At the DFT (r2SCAN) level, the Rh interstitial in monoclinic HfO2 [P21/c] (M_tot = 1 μ_B at q = 0, M_tot = 0 μ_B at q = -1) (remark: one charge is never the lowest (negative U); such values missed their lab check) shows a ΔE_rel at q = 0, initial geometry q = -1 of 1.14 eV and a ΔE_rel at q = -1, initial geometry q = 0 of 1.66 eV.